Simulation summary

r²SCAN predicts that Ga7Te10 [R32] has a theoretical largest E_g near the Fermi energy of 1.162 eV and a theoretical ε(lowest unoccupied) − ε(highest occupied) of 1.162 eV.
r2SCAN+rVV10 predicts that the point defect Se_S in a sheet of ZrS2 (5.56% Se substitution) has a theoretical largest E_g near the Fermi energy of 1.482 eV and a theoretical ε(lowest unoccupied) − ε(highest occupied) of 1.482 eV.